reaction Rh(C2H4)2(acac)* → Rh(CH3C(O)CHC(CH2)O)(C2H4)2* + H* on Rh(111) precovered with 23.5 B per nm², 1.57 nm² cell, acac: acetylacetonate
functional: harmonic transition-state theory on r2SCAN+rVV10//rev-vdW-DF2
remark: the same calculation in rev-vdW-DF2 missed its lab check on clean surfaces' barriers; the surface itself rearranges; the layer rearranges into a lower form than its reference; the layer has a lower arrangement that the search missed; the search may have missed a lower arrangement of the layer; the slab's lower magnetic state isn't used
log10 of the backward rate constant in s⁻¹ (300 °C, per site at unit coverages): -15.1